Computed values

1. hexagonal Pd6 Sb4 Y1 (space group P-6m2), P dopant on a Sb site (P_Sb) (6-fold site), substituted fraction x = 1/12: DFT-LDA density of states within about 0.4 eV of the Fermi level 0.460 states/eV per atom
2. rhombohedral Ga1 Mg1 Ni1 Sr1 (space group R3m), La dopant on a Sr site (La_Sr), substituted fraction x = 1/8: r2SCAN+SOC (remark: doubtful: it includes the strain energy of another functional's geometry) substitution energy -0.2 eV